First-principles data

interstitial O near the a-Al₂O₃/a-InGa₃Zn₂O₈ interface, 0.9 Å into the amorphous InGa3Zn2O8 from interface 2, bonded to 1 Al + 1 In + 1 O at charge +2, bonded to 1 Ga + 1 In + 1 Zn at charge -2 by HSE06 (remark: one site in one model; a metastable level; the glass itself may hold the carrier; this method missed its lab check; includes rebonding) → vertical defect level above the valence band edge of amorphous InGa₃Zn₂O₈, charge state +1 to 0 2.84 eV, E(q = 0, geometry of q = +1) − E(q = 0, relaxed geometry) 2.22 eV, ΔQ between the relaxed geometries of charge states +1 and 0 13.8 amu^½ Å
interstitial H near the a-HfO₂/a-InGa₃Zn₂O₈ interface, depth of 0.9 Å in amorphous InGa₃Zn₂O₈ from interface 1, 1 O neighbor(s) in charge state +1, 1 O neighbor(s) in charge state -1 by HSE06 (remark: one site in one model; one charge is only metastable; includes a wider rearrangement of the stack; the H stays a proton, with its electrons on the stack's own atoms; this method missed its lab check; includes rebonding) → vertical defect level above the valence band edge of amorphous InGa₃Zn₂O₈, charge state 0 to +1 2.03 eV, E(q = +1, geometry of q = 0) − E(q = +1, relaxed geometry) 3.10 eV, ΔQ between the relaxed geometries of charge states +1 and 0 16.1 amu^½ Å